1. Sr3CuPtO6 (C2/c, #15), Sb_{Pt} defect, 1 in 4: HISS (remark: not the ground state; doubtful) computed largest gap near E_F 2.402 eV
2. NaAgF6 (R-3, #148), K_{Na} defect, 1 in 4: HSE06 hybrid DFT computed largest gap near E_F 3.434 eV, computed energy of the lowest unoccupied state relative to the highest occupied state 3.434 eV
3. CsCuS4 (P212121): r2SCAN meta-GGA computed largest gap near E_F 1.993 eV, computed energy of the lowest unoccupied state relative to the highest occupied state 1.993 eV
4. RbBiF6 (R-3, #148), v_{F}^0 defect, 24-atom cell: r2SCAN0 computed largest gap near E_F 3.214 eV, computed energy of the lowest unoccupied state relative to the highest occupied state 2.887 eV, total spin moment m_s of the cell 1 Bohr magnetons, largest on-site spin moment 0.170 Bohr magnetons
5. Pb2HgS2I2 (C2/m, #12), Pb_{Hg}^0 defect, 35-atom cell: HSEsol computed largest gap near E_F 2.470 eV, computed energy of the lowest unoccupied state relative to the highest occupied state 2.470 eV
6. K3NaP2O6F2 (P-3m1, #164): HSE06 hybrid DFT computed largest gap near E_F 6.520 eV, computed energy of the lowest unoccupied state relative to the highest occupied state 6.520 eV
7. Cd3ZnSe4 (Pm), Au substituting for Cd (site 1 of 3), 1 in 12: HSE06 hybrid DFT computed largest gap near E_F 1.187 eV, computed energy of the lowest unoccupied state relative to the highest occupied state 0.000 eV
8. KTlO2 (R-3m, #166), Ga_{Tl} defect, 1 in 13: DFT (PBEsol) computed largest gap near E_F 0.992 eV, computed energy of the lowest unoccupied state relative to the highest occupied state 0.992 eV
9. ZrS2Br2, neutral S vacancy (site 2 of 2) in a sheet, 30-atom cell: HSE06 hybrid DFT computed largest gap near E_F 2.534 eV, computed energy of the lowest unoccupied state relative to the highest occupied state 2.534 eV
10. K2NaLiTe2 (P-4m2, #115): HSE06 hybrid DFT computed largest gap near E_F 3.026 eV, computed energy of the lowest unoccupied state relative to the highest occupied state 3.026 eV
11. Sr3CaIrO6 (R-3c, #167), Cl_{O} defect, 1 in 24: HSE06 hybrid DFT computed largest gap near E_F 2.259 eV, computed energy of the lowest unoccupied state relative to the highest occupied state 1.188 eV, total spin moment m_s of the cell 3 Bohr magnetons, largest on-site spin moment 0.582 Bohr magnetons
12. AgVO3 (C2/c, #15): r2SCAN+rVV10 (remark: doubtful: this method may have relaxed the cell to another structure than the given one) computed largest gap near E_F 2.246 eV, computed energy of the lowest unoccupied state relative to the highest occupied state 2.246 eV
13. ZnFePO5 (P-1, #2), v_{Fe}^0 defect (site 1 of 2), 32-atom cell: HSE06 hybrid DFT computed largest gap near E_F 1.917 eV, computed energy of the lowest unoccupied state relative to the highest occupied state 1.917 eV, total spin moment m_s of the cell 4 Bohr magnetons, largest on-site spin moment 3.483 Bohr magnetons
14. scheelite-type SrMoO4 (I41/a, #88): AM05 computed largest gap near E_F 3.640 eV, computed energy of the lowest unoccupied state relative to the highest occupied state 3.640 eV
15. BaH2O7Cl2 (C2/c, #15): PBEsol+SOC computed largest gap near E_F 5.408 eV, computed energy of the lowest unoccupied state relative to the highest occupied state 5.408 eV
16. BiN9 (P-1, #2): HSE06+D3(BJ) computed largest gap near E_F 3.070 eV, computed energy of the lowest unoccupied state relative to the highest occupied state 3.070 eV
17. H6CdI2C2N2O2 (P-1, #2), Si_{C} defect, 1 in 4: DFT-LDA computed largest gap near E_F 2.949 eV, computed energy of the lowest unoccupied state relative to the highest occupied state 2.949 eV
18. K4RhO5 (I4), neutral Cu interstitial, 30-atom cell: HSE06 hybrid DFT (remark: doubtful) computed largest gap near E_F 0.809 eV
19. Mg2HgZn2S5 (Cm, #8), v_{S}^0 defect (next to 3 Mg and 1 Zn), 30-atom cell: DD-r2SCANH computed largest gap near E_F 2.592 eV, computed energy of the lowest unoccupied state relative to the highest occupied state 2.592 eV
20. BeCd3Te4 (P-43m, #215): revM06 computed largest gap near E_F 3.501 eV, computed energy of the lowest unoccupied state relative to the highest occupied state 3.501 eV
21. ilmenite-type ZnSiO3: DFT-LDA computed largest gap near E_F 4.078 eV, computed energy of the lowest unoccupied state relative to the highest occupied state 4.078 eV
22. Ba2SiO4 (P21/m), Ge substituting for Si, 1 in 8: HSE06 hybrid DFT computed largest gap near E_F 5.905 eV, computed energy of the lowest unoccupied state relative to the highest occupied state 5.905 eV
23. Sc2GaAl5N8 (Cm, #8), v_{N}^0 defect (next to 3 Al and 1 Sc), 32-atom cell: revPBE0 computed largest gap near E_F 1.662 eV, computed energy of the lowest unoccupied state relative to the highest occupied state 0.000 eV
24. Cd4Zn3Te7 (Imm2, #44), Hg_{Cd} defect (site 4 of 4), 1 in 8: HSE06 hybrid DFT computed largest gap near E_F 1.520 eV, computed energy of the lowest unoccupied state relative to the highest occupied state 1.520 eV